Simulation summary

With DFT-PBE, we obtain for tetragonal KLaRu2O6 (space group P4/mmm, #123) (remark: doubtful) a total magnetic moment per atom of 0.08 Bohr magnetons per atom.